{"formula": "Ga2Ru3Mn", "sg": "P-3m1, No. 164", "xc": "DFT (LDA)", "formation energy [eV per atom]": -0.20}
{"formula": "Li6OTe2", "sg": "Fm-3m, No. 225", "xc": "DFT-r2SCAN", "m_e* [m0]": 0.39}
{"formula": "RhRb4O4", "sg": "C2/m, No. 12", "xc": "r²SCAN+rVV10", "remark": "doubtful", "m_e* [m0]": 3.62}
{"formula": "cubic perovskite MoBaO3", "case": "+0.5% uniaxial strain along [001]", "xc": "HSE12s", "lowest ω_opt(Γ) (< 0 if imaginary) [cm-1]": 149.1}
{"formula": "B3N2As", "sg": "I-4m2, No. 119", "case": "-2.4% uniaxial strain along [001]", "xc": "DFT-HSE06", "calculated E_g [eV]": 1.86}
{"formula": "Ba2SrIn2", "sg": "P-3m1", "xc": "HISS+SOC", "calculated E_g [eV]": 0.00}
{"formula": "ZnMoNbTi", "sg": "P4mm, No. 99", "case": "-3% uniaxial strain along [001]", "xc": "DFT-r2SCAN", "remark": "without LO-TO splitting", "ω_max(Γ) [cm-1]": 291}
{"formula": "GaBaGeF", "sg": "P4/nmm, No. 129", "xc": "DFT-r2SCAN", "D(E) averaged from about 0.2 eV below to about 0.2 eV above E_F [states/eV per atom]": 0.096}
{"formula": "Zn3Be3S5Se", "sg": "P3m1, No. 156", "case": "+1% biaxial strain in the (0001) plane", "xc": "DFT-r2SCAN", "remark": "without LO-TO splitting", "ω_max(Γ) [cm-1]": 626}
{"formula": "chalcopyrite GaAgSe2", "observed": "formation enthalpy = -239.4 kJ/mol (298 K, EMF)", "xc": "N12", "formation energy [eV per atom]": -0.41}
{"formula": "BeMgCd4Se5Te", "sg": "Cm, No. 8", "xc": "r²SCAN+D3(BJ)", "hole effective mass m_h* harmonically averaged over directions [m0]": 0.397}
{"formula": "ZnCdMg6S8", "sg": "P4/mmm, No. 123", "xc": "MACE-MPA-0 (machine-learned potential)", "elastic tensor component C44 [GPa]": 45.37, "ν (Hill average)": 0.257, "longitudinal sound velocity v_l (polycrystalline) [km/s]": 6.216, "polycrystalline transverse sound velocity [km/s]": 3.557, "Debye temperature from elastic constants [K]": 448.0}
{"formula": "Sc2PN", "sg": "P4/mmm, No. 123", "xc": "HSE12", "volume [Å3/atom]": 15.1}
{"formula": "MgSrO2", "sg": "P3121, No. 152", "xc": "DFT-HSE06", "volume [Å3/atom]": 15.3}
{"formula": "AlGaPbS4", "sg": "P4/nbm, No. 125", "xc": "CAM-B3LYP", "calculated E_g [eV]": 5.28}
{"formula": "ordered Ga0.5Al0.5N", "sg": "I-42d, No. 122", "case": "+0.8% biaxial strain in the (100) plane", "xc": "CHGNet 0.3.0+D3(BJ) (machine-learned potential)", "volume [Å3/atom]": 11.0}